Calculated properties

With B3LYP-D4/C-PCM, we obtain for the first intermediate in the aqueous cleavage of the Ge-O bond of Ge(OH)3-OH by HF (3 further explicit waters, etchant at 1 mol/L, associative path; at this point: adduct) a new bond–leaving group bond angle of 177 degrees.